Simulation summary

Within rev-vdW-DF2, 4-atom Ru cluster on a free-standing MoS2 monolayer with 1/16 of the top-layer S atoms removed (lowest form found, unreacted with the surface) (remark: the same calculation in r2SCAN+rVV10 missed its lab check; rests on an intact structure that is metastable against reacting with the surface) is found to have an E/atom above the bulk metal of 2.27 eV and a mean adsorption energy per atom relative to free atoms (positive = exothermic) of 4.89 eV.
Within rev-vdW-DF2, Ru_4 cluster on the clean m-HfO2(-111) surface (lowest form found, unreacted with the surface) (remark: the same calculation in r2SCAN+rVV10 missed its lab check) is found to have an E/atom above the bulk metal of 2.73 eV, a mean adsorption energy per atom relative to free atoms (positive = exothermic) of 4.43 eV and an E_2 + E_2 − E_N (adsorbed clusters, N the total number of atoms) of 2.70 eV.
a 2-atom Cu cluster on Si(111), with one H on each top Si atom (lowest form found, unreacted with the surface) was studied in rev-vdW-DF2 (remark: the same calculation in r2SCAN+rVV10 missed its lab check; rests on an intact structure that is metastable against reacting with the surface), where its E/atom above the bulk metal equals 1.81 eV and its mean adsorption energy per atom relative to free atoms (positive = exothermic) equals 1.79 eV.
Within rev-vdW-DF2, an adsorbed W cluster of 4 atoms on alpha-cristobalite SiO2 (101) having 4.9 Si-CH3 terminations per nm² (lowest form found, unreacted with the surface) (remark: the same calculation in r2SCAN+rVV10 missed its lab check) is found to have an E/atom above the bulk metal of 4.34 eV, a mean adsorption energy per atom relative to free atoms (positive = exothermic) of 4.39 eV and an E_2 + E_2 − E_N (adsorbed clusters, N the total number of atoms) of 5.93 eV.
a cluster of 4 Ni atoms on the clean Ti termination of TiN(111) (lowest form found, unreacted with the surface) was studied in DFT-PBEsol (remark: the same calculation in r2SCAN+rVV10 missed its lab check; the slab's magnetism may be an artefact), where its E/atom above the bulk metal equals 0.01 eV, its mean adsorption energy per atom relative to free atoms (positive = exothermic) equals 5.45 eV and its E_2 + E_2 − E_N (adsorbed clusters, N the total number of atoms) equals 0.56 eV.
Within r²SCAN+rVV10, an adsorbed Rh 4-mer on O-modified Ru(0001) (2×2 adlayer, θ = 1/4, hcp threefold sites) (lowest form found, unreacted with the surface) (remark: this method missed its lab check; a larger cell may hold a lower, longer shape; rests on an intact structure that is metastable against reacting with the surface; the slab's magnetism may be an artefact) is found to have an E/atom above the bulk metal of 1.17 eV, a mean adsorption energy per atom relative to free atoms (positive = exothermic) of 4.62 eV and an E_2 + E_2 − E_N (adsorbed clusters, N the total number of atoms) of 1.03 eV.
a 6-atom Mo cluster on the β-Si3N4(10-10) surface with NH2 and NH groups at 4.5 and 4.5 per nm², respectively (lowest form found, unreacted with the surface) was studied in rev-vdW-DF2 (remark: the same calculation in r2SCAN+rVV10 missed its lab check; may include a change of the surface itself; a lower flat form between the capping groups may have been missed; a cluster changed between flat and heaped in this method), where its E/atom above the bulk metal equals 2.46 eV and its mean adsorption energy per atom relative to free atoms (positive = exothermic) equals 4.30 eV.
a 2-atom Ta cluster on bare AlN(10-10) (lowest form found, unreacted with the surface) was studied in rev-vdW-DF2 (remark: the same calculation in r2SCAN+rVV10 missed its lab check; rests on an intact structure that is metastable against reacting with the surface), where its E/atom above the bulk metal equals 2.85 eV and its mean adsorption energy per atom relative to free atoms (positive = exothermic) equals 5.40 eV.
Pd_5 cluster on the clean Ta-terminated θ-TaN(0001) surface (lowest form found, unreacted with the surface) was studied in RPBE (remark: the same calculation in r2SCAN+rVV10 missed its lab check; a larger cell may hold a lower, longer shape; this method wrongly makes the bulk metal magnetic), where its E/atom above the bulk metal equals -1.21 eV.
Within rev-vdW-DF2, Mo_3 on hydroxylated α-Al2O3(0001) (15.3 bridging OH nm⁻²) (lowest form found, unreacted with the surface) (remark: the same calculation in r2SCAN+rVV10 missed its lab check) is found to have an E/atom above the bulk metal of 3.71 eV and a mean adsorption energy per atom relative to free atoms (positive = exothermic) of 3.05 eV.
Within DFT-PBEsol, 5-atom Rh cluster on the Ti(0001) surface (lowest form found, unreacted with the surface) (remark: the same calculation in r2SCAN+rVV10 missed its lab check; a larger cell may hold a lower, longer shape; the program warned about an electronic state; the slab's magnetism may be an artefact) is found to have an E/atom above the bulk metal of -0.93 eV, a mean adsorption energy per atom relative to free atoms (positive = exothermic) of 7.61 eV and an E_3 + E_2 − E_N (adsorbed clusters, N the total number of atoms) of -0.01 eV.
Ir_3 cluster on the clean IrO2(110) surface (lowest form found, unreacted with the surface) was studied in DFT-PBEsol (remark: the same calculation in r2SCAN+rVV10 missed its lab check; the thin slab distorts), where its E/atom above the bulk metal equals 2.24 eV and its mean adsorption energy per atom relative to free atoms (positive = exothermic) equals 6.13 eV.
Within rev-vdW-DF2, a 3-atom Ir cluster on monolayer MoSe2 (lowest form found, unreacted with the surface) (remark: the same calculation in r2SCAN+rVV10 missed its lab check) is found to have an E/atom above the bulk metal of 3.47 eV and a mean adsorption energy per atom relative to free atoms (positive = exothermic) of 4.24 eV.
Within r²SCAN+rVV10, a 3-atom Pd cluster on bare WC(0001), ending in W (lowest form found, unreacted with the surface) (remark: this method missed its lab check; this method wrongly makes the bulk metal magnetic) is found to have an E/atom above the bulk metal of -0.52 eV.
Within r²SCAN+rVV10, a 2-atom Co cluster on bare ZrN(100) (lowest form found, unreacted with the surface) (remark: this method missed its lab check; the reference is hcp Co, though this method puts fcc lower) is found to have an E/atom above the bulk metal of 1.55 eV.
Al_6 on single-layer WSe2 (lowest form found, unreacted with the surface) was studied in r²SCAN+rVV10 (remark: this method missed its lab check), where its E/atom above the bulk metal equals 1.42 eV, its mean adsorption energy per atom relative to free atoms (positive = exothermic) equals 2.32 eV, its E_4 + E_2 − E_N (adsorbed clusters, N the total number of atoms) equals 3.02 eV and its E_3 + E_3 − E_N (adsorbed clusters, N the total number of atoms) equals 3.56 eV.
Al_2 cluster on the clean InP(110) surface (lowest form found, unreacted with the surface) was studied in DFT-PBEsol (remark: the same calculation in r2SCAN+rVV10 missed its lab check; the flat form isn't level), where its E/atom above the bulk metal equals 0.99 eV and its mean adsorption energy per atom relative to free atoms (positive = exothermic) equals 2.82 eV.
Within r²SCAN+rVV10, Ru_5 cluster on the clean m-ZrO2(-111) surface (lowest form found, unreacted with the surface) (remark: this method missed its lab check) is found to have an E/atom above the bulk metal of 2.42 eV, a mean adsorption energy per atom relative to free atoms (positive = exothermic) of 4.25 eV and an E_3 + E_2 − E_N (adsorbed clusters, N the total number of atoms) of 3.23 eV.
Within r²SCAN+rVV10, Ir_6 cluster on the clean RuO2(110) surface (lowest form found, unreacted with the surface) (remark: this method missed its lab check; the slab's magnetism may be an artefact) is found to have an E/atom above the bulk metal of 1.76 eV, a mean adsorption energy per atom relative to free atoms (positive = exothermic) of 5.82 eV and an E_3 + E_3 − E_N (adsorbed clusters, N the total number of atoms) of 4.13 eV.
Within RPBE, 2-atom Pd cluster on the Cu(100) surface (lowest form found, unreacted with the surface) (remark: the same calculation in r2SCAN+rVV10 missed its lab check; this method wrongly makes the bulk metal magnetic) is found to have an E/atom above the bulk metal of 0.14 eV.
Within DFT-PBEsol, the W_n cluster (n = 6) adsorbed on a 1T-phase PtSe2 monolayer (lowest form found, unreacted with the surface) (remark: the same calculation in r2SCAN+rVV10 missed its lab check; a larger cell may hold a lower, longer shape; rests on an intact structure that is metastable against reacting with the surface) is found to have an E/atom above the bulk metal of 2.89 eV, a mean adsorption energy per atom relative to free atoms (positive = exothermic) of 6.25 eV and an E_4 + E_2 − E_N (adsorbed clusters, N the total number of atoms) of 6.44 eV.
a 6-atom tungsten nucleus on the clean α-MoO3(010) surface (lowest form found, unreacted with the surface) was studied in DFT-PBEsol (remark: the same calculation in r2SCAN+rVV10 missed its lab check; an atom lies within the surface; rests on an intact structure that is metastable against reacting with the surface), where its E/atom above the bulk metal equals 1.70 eV, its mean adsorption energy per atom relative to free atoms (positive = exothermic) equals 7.45 eV and its E_3 + E_3 − E_N (adsorbed clusters, N the total number of atoms) equals -2.29 eV.
4-atom Pd cluster on the Mo(110) surface (lowest form found, unreacted with the surface) was studied in RPBE (remark: the same calculation in r2SCAN+rVV10 missed its lab check; this method wrongly makes the bulk metal magnetic), where its E/atom above the bulk metal equals -0.72 eV.
Within r²SCAN+rVV10, 5-atom Pd cluster on the Ta(110) surface (lowest form found, unreacted with the surface) (remark: this method missed its lab check; this method wrongly makes the bulk metal magnetic) is found to have an E/atom above the bulk metal of -1.08 eV.